1. OH-terminated amorphous HfO2 (6.7 OH nm⁻²), surface Hf atom (bonded to 6 O, and to F of the adsorbate; 3.1 Å below the adsorbate-free surface's top heavy atom) beside intact adsorbed SiF4, surface coverage 0.84 nm⁻²: PBEsol ΔSCF on r²SCAN+rVV10 geometries (remark: its lab check passed, but had no case like this; one small patch, and a learned potential made the glass; less sure for a transition metal in a compound) Hf 4f7/2 BE shift from the substrate signal 0.67 eV